DFT results

According to r²SCAN on HSE06 geometries, an O vacancy defect paired with a Mg dopant on a Hf site in ordered Hf0.5Zr0.5O2 (Pc) (polar orthorhombic phase, Hf and Zr in alternate (001) planes, charge -1, spin 1/2, on the O site with 2 Hf and 1 Zr at a mean 2.11 Å, about C1 symmetry, nucleus: O with 2 Hf at 2.09 to 2.33 Å and 2 Zr at 2.16 to 2.23 Å, 2.23 Å from the atom with the most spin) has a ¹⁷O quadrupole coupling constant of -1.13 MHz and a spin-up minus spin-down electron count in the atom's Voronoi cell of 0.070 electrons.
According to r²SCAN on HSE06 geometries, an O vacancy defect paired with a Ge dopant on a La site in A-lanthanum sesquioxide (charge 0, spin 1/2, on the O site with 4 La at a mean 2.39 Å, about Cs symmetry, nucleus: O with 5 La at 2.40 to 2.85 Å, 3.19 Å from the atom with the most spin) (remark: this charge is never the stable one) has a ¹⁷O quadrupole coupling constant of 1.21 MHz and a spin-up minus spin-down electron count in the atom's Voronoi cell of 0.034 electrons.
According to DD-PBE0 on HSE06 geometries, Li in an interstitial position paired with an Y dopant on a Hf site in monoclinic hafnium(IV) oxide (P2_1/c) (charge +1, spin 1/2, about C1 symmetry, nucleus: O with 3 Hf at 2.03 to 2.18 Å, 2.75 Å from the atom with the most spin) (remark: a lower, rearranged state exists; the sign means little, as η is near 1) has a ¹⁷O quadrupole coupling constant of -1.51 MHz.
At the r²SCAN on HSE06 geometries level, a Zr dopant on an Y site paired with a F dopant on an O site in bixbyite yttrium sesquioxide (charge +1, spin 1/2, on the Y site with 6 O at a mean 2.28 Å, about C1 symmetry, nucleus: O with 1 Zr at 2.25 Å and 3 Y at 2.29 to 2.34 Å, 2.25 Å from the atom with the most spin) (remark: the sign means little, as η is near 1) shows a ¹⁷O quadrupole coupling constant of 0.78 MHz.
According to r²SCAN on HSE06 geometries, an O vacancy defect paired with a La dopant on a Zr site in zirconium(IV) silicate (ZrSiO4) (I4_1/amd) (charge +2, spin 1/2, about C1 symmetry, nucleus: O with 1 Si at 1.65 Å and 2 Zr at 2.19 to 2.29 Å, 2.29 Å from the atom with the most spin) (remark: the defect's images may have set the spin's place) has a ¹⁷O quadrupole coupling constant of 3.52 MHz and a spin-up minus spin-down electron count in the atom's Voronoi cell of 0.301 electrons.
According to PBEsol on HSE06 geometries, Rh on Al's site in alpha-Al2O3 (R-3c) (charge +2, spin 1, about C1 symmetry, nucleus: O with 3 Al at 1.88 to 2.03 Å and 1 Rh at 1.94 Å, 1.94 Å from the atom with the most spin) (remark: the sign means little, as η is near 1) has a ¹⁷O quadrupole coupling constant of -4.81 MHz.
According to r²SCAN on HSE06 geometries, N on O's site next to Nb on Zr's site in monoclinic ZrO2 (P21/c) (charge +1, spin 1/2, on the O site with 3 Zr at a mean 2.09 Å, about C1 symmetry, nucleus: O with 3 Zr at 2.03 to 2.18 Å, 2.81 Å from the atom with the most spin) (remark: this charge is never the stable one) has a ¹⁷O quadrupole coupling constant of -0.80 MHz and a spin-up minus spin-down electron count in the atom's Voronoi cell of 0.033 electrons.
At the r²SCAN on HSE06 geometries level, an In dopant on a Ga site paired with a Be dopant on a Ga site in monoclinic gallium sesquioxide (charge +1, spin 1, on the Ga site with 4 O at a mean 1.84 Å and the Ga site with 6 O at a mean 2.00 Å, about C1 symmetry, nucleus: O with 1 Be at 1.73 Å and 2 Ga at 1.93 to 2.11 Å, 2.59 Å from the atom with the most spin) shows a ¹⁷O quadrupole coupling constant of -7.87 MHz and a spin-up minus spin-down electron count in the atom's Voronoi cell of 0.650 electrons.
According to HSE, a Mg dopant on a Ti site paired with a Mg dopant on a Ti site in rutile (titanium(IV) oxide) (charge -1, spin 1/2, about C1 symmetry, nucleus: O with 3 Ti at 1.90 to 2.01 Å, 2.53 Å from the atom with the most spin) (remark: this charge is never the stable one; the sign means little, as η is near 1) has a ¹⁷O quadrupole coupling constant of 1.89 MHz and an asymmetry parameter η of 0.92.
According to r²SCAN on HSE06 geometries, N on O's site next to N on O's site in rutile GeO2 (P42/mnm) (charge 0, spin 1, about C2h symmetry, nucleus: O with 3 Ge at 1.88 to 1.90 Å, 2.47 Å from the atom with the most spin, mean of 2 alike) has a ¹⁷O quadrupole coupling constant of 7.38 MHz and a spin-up minus spin-down electron count in the atom's Voronoi cell of 0.003 electrons.
According to r²SCAN on HSE06 geometries, a Tc dopant on a Mg site in magnesium monoxide (MgO) (charge +2, spin 3/2, about Oh symmetry, nucleus: O with 1 Tc at 2.02 Å and 5 Mg at 2.15 to 2.24 Å, 2.02 Å from the atom with the most spin, mean of 6 alike) has a ¹⁷O quadrupole coupling constant of -2.90 MHz and a spin-up minus spin-down electron count in the atom's Voronoi cell of 0.105 electrons.
According to PBEsol on HSE06 geometries, antisite Si on the Hf sublattice paired with an Al dopant on a Si site in zircon-type hafnium(IV) silicate (charge 0, spin 1/2, about C1 symmetry, nucleus: O with 1 Si at 1.63 Å and 2 Hf at 2.13 to 2.24 Å, 4.92 Å from the atom with the most spin) (remark: a lower, rearranged state exists; the sign means little, as η is near 1) has a ¹⁷O quadrupole coupling constant of -2.44 MHz.
At the r²SCAN on HSE06 geometries level, a Hg dopant on a Ti site in antiferrodistortive strontium titanium trioxide (charge -1, spin 1/2, about C1 symmetry, nucleus: O with 1 Ti at 1.91 Å, 1 Hg at 2.09 Å and 4 Sr at 2.56 to 3.04 Å, 2.09 Å from the atom with the most spin, mean of 2 alike) (remark: this charge is never the stable one; some of the distortion may be the host's own) shows a ¹⁷O quadrupole coupling constant of -6.07 MHz and a spin-up minus spin-down electron count in the atom's Voronoi cell of 0.161 electrons.